Calculated properties

Mg5CrAs4 in Pm, No. 6; r²SCAN+rVV10; magnetic moment: 0.40 μB/atom
Ba2TiSiP4 in I-42d, No. 122; r2SCAN; theoretical density: 2.64 g/cm3; formation energy ΔE_cp relative to the most competing phases: 197 meV/atom; cohesive energy per atom: 4.27 eV/atom
SnS3 in P21/m; HSE06; calculated band gap: 1.03 eV
V2ZnN in P63/mmc, No. 194, no spin; r2SCAN; theoretical density: 6.53 g/cm3; cohesive energy per atom: 4.65 eV/atom; Fermi-level density of states: 0.685 per eV per atom
TiTaBi2 in C2/m, No. 12; r²SCAN+rVV10; V/N: 22.5 Å^3/atom
FeGa2Al6 in P-62m; r2SCAN; formation enthalpy: -0.05 eV/atom
Lu3RhO6 (112) in P21/c, No. 14; r²SCAN+rVV10; IP: 4.80 eV
Cu2Be in Fd-3m, No. 227; r2SCAN; magnetic moment: 0.00 μB/atom
YMgCu4 (131) in Cmmm, No. 65; r2SCAN; workfunction: 3.75 eV
Cu3CdMnAsO6 in C2, No. 5; r²SCAN+U; theoretical density: 5.85 g/cm3; formation energy ΔE_cp relative to the most competing phases: 49 meV/atom
Ru2AgGe in P1, No. 1; r2SCAN; formation enthalpy: -0.06 eV/atom
BiSc3Te6 in Pm, No. 6; r²SCAN+rVV10; formation enthalpy: -1.13 eV/atom
Be7C2N2 in Fd-3m, No. 227; r²SCAN+rVV10; compression modulus: 215 GPa
NiV2O6 in P21/c, No. 14; r2SCAN; magnetic moment: 0.00 μB/atom
Pd2MnGa in I4/mmm, No. 139; r2SCAN; theoretical density: 9.64 g/cm3; formation energy ΔE_cp relative to the most competing phases: 12 meV/atom; cohesive energy per atom: 4.16 eV/atom; Fermi-level density of states: 0.41 per eV per atom
ScMg2Si2 in P-1, No. 2; r2SCAN; theoretical density: 2.42 g/cm3; formation energy ΔE_cp relative to the most competing phases: 117 meV/atom; cohesive energy per atom: 3.71 eV/atom; Fermi-level density of states: 0.23 per eV per atom
Mn3CoIr4 in P63/mmc, No. 194; r2SCAN; theoretical density: 15.11 g/cm3; formation energy ΔE_cp relative to the most competing phases: 99 meV/atom; cohesive energy per atom: 5.62 eV/atom; Fermi-level density of states: 0.65 per eV per atom
BaZr2O5 in Cmmm, No. 65; r2SCAN; shear modulus G: 73 GPa; Young modulus: 191 GPa
RbFe2F6 in Pnma; HSE06 (remark: from a coarse k-mesh); average altermagnetic spin splitting (HSE06): 0.000 eV
Ti8C2N3 in C2/m, No. 12; derived from r²SCAN and from the RPA on formation and cohesion (on r²SCAN's orbitals); unsigned error in the DFT E_form relative to RPA: 0.11 eV/atom
TaOs in Pm-3m, No. 221; r2SCAN; theoretical density: 19.35 g/cm3; cohesive energy per atom: 8.29 eV/atom; Fermi-level density of states: 1.106 per eV per atom
Al3MoO6 in R-3; r²SCAN+U; compression modulus: 237 GPa
ordered Sn0.75Si0.25 in Im-3m, No. 229; r2SCAN; theoretical density: 6.25 g/cm3; formation energy ΔE_cp relative to the most competing phases: 354 meV/atom; cohesive energy per atom: 3.26 eV/atom; Fermi-level density of states: 0.50 per eV per atom
FeTiB2O6 in P1, No. 1; r²SCAN+U; V/N: 10.5 Å^3/atom
YFeSc2O6 in Pc, No. 7; r²SCAN+U; formation enthalpy: -3.37 eV/atom
La2Cr2B3 in Cm; r2SCAN; V/N: 17.7 Å^3/atom
Lu2HgSiO6 in P21/c; r²SCAN+rVV10; theoretical density: 8.75 g/cm3; formation energy ΔE_cp relative to the most competing phases: 17 meV/atom; cohesive energy per atom: 6.19 eV/atom
Ca2CuSe3 in C2/m; r2SCAN; formation enthalpy: -1.49 eV/atom
BaCoPtO4 in R3, No. 146; r²SCAN+U; formation enthalpy: -1.58 eV/atom
Hf2TiTaGa2 in P-4m2, No. 115; r2SCAN; theoretical density: 10.98 g/cm3; formation energy ΔE_cp relative to the most competing phases: 64 meV/atom; cohesive energy per atom: 5.60 eV/atom; Fermi-level density of states: 0.69 per eV per atom
SrCa2Fe2O5Cl2 in I4/mmm, No. 139; r2SCAN; formation enthalpy: -2.53 eV/atom
LaYTiO5 in P21/c, No. 14; r2SCAN; theoretical density: 5.20 g/cm3; formation energy ΔE_cp relative to the most competing phases: 4 meV/atom; cohesive energy per atom: 7.08 eV/atom